DFT results

SrTiO3–CaTiO3 perovskite superlattice with (111) orientation, alternating 2 and 2 cation layers, zero-stress cell, space group P-1, pseudocubic axes a ≤ b ≤ c, single domain, 0 K, constant strain / DFT-LDA (remark: the same calculation in r2SCAN+rVV10 missed its lab check; functionals disagree over twofold along one direction; functionals disagree on whether it's polar; omits the quantum motion that keeps real SrTiO3 non-polar) / average static permittivity ⟨ε_s⟩ 284 / static permittivity ε_⊥ perpendicular to the layers 325 / static κ along the a axis 271 / static relative permittivity along the b axis 278 / static permittivity parallel to the c axis 303
gaseous IrFCl, name: chlorofluoroiridium / ωB97X-D3(BJ) / zero-point energy correction 0.081 eV
Ni2Si [Pnma], C on Si's site / LAK + defect scattering theory (remark: not checked against measurements) / orientationally averaged specific residual resistivity (dilute limit) 15.4 μΩ cm per at.%
WC [P-6m2], free-standing 2.41 nm thick (0001) film, 17 atomic layers, both faces W-terminated, 300 K, current along [11-20], by projection on atomic spheres / r2SCAN meta-GGA / proportion of the total ballistic conductance G_bal in atomic plane 7 from the top (a plane of tungsten) 6.7 % / proportion of the total ballistic conductance G_bal in atomic plane 8 from the top (a plane of carbon) 1.2 % / proportion of the total ballistic conductance G_bal in atomic plane 9 from the top (a plane of tungsten) 6.8 %
Si4O5N2 with an amorphous structure, one Xe atom, in the bottleneck ring (6 Si, 3 N, 3 O) of one supercell, centered 1.94 Å from the nearest atom of the undistorted network, nearest contact 2.79 Å (Xe–Si) / r²SCAN on r²SCAN+rVV10 geometries (remark: not checked against measurements; a learned potential made the glass) / energy barrier for permeation from the gas phase to the highest saddle point on the most favourable path through the glass 4.48 eV / migration barrier from the lowest-energy site to the highest saddle point on the most favorable path through the glass 4.26 eV
amorphous In-Ga oxide (In:Ga = 1:1), Ga atom (neighbours O at 1.81, 1.84 and 1.92 Å; H at 1.60 Å; nearest metal Ga at 2.93 Å; 1.6 Å from the defect) at an O vacancy holding two H (charge 0; as two H on metals; the missing O was bonded to 1 In and 2 Ga; nearest metals Ga at 1.8 Å, In at 2.1 Å, Ga at 2.9 Å, Ga at 3.0 Å and Ga at 3.3 Å) / HSE06 ΔSCF on r²SCAN geometries (remark: not checked against measurements; a learned potential made the glass; includes a lasting rearrangement of the glass) / ΔBE(Ga 2p) relative to the Ga mean in the defect-free film -0.33 eV
beta-Si3N4, indium atom occupying a silicon lattice site, 1E20 defects/cm3 of charge -3, In shifted off its lattice site (interstitial-like, adjacent vacancy), no phonon scattering by carriers, direction-averaged / r²SCAN + T-matrix and Boltzmann transport (remark: this method missed its lab check on dopants that give free carriers; the defect's scattering is probably a little low; this method makes the pure crystal's conductivity far too high) / LTC at 300 K with the defect modelled solely by changes in interatomic force constants 87.1 W m⁻¹ K⁻¹
bare Ru(0001), ordered monolayer of the thiol C4H10S (R-SH → RS* + ½ H2, R = butyl), 4.54 molecules per nm², 2 per cell / rev-vdW-DF2 / number of gauche dihedrals in the tail chains 0 per cell / average number of bonds to the surface 3 per molecule / mean d(S_mol–Ru_surf) 2.33 Å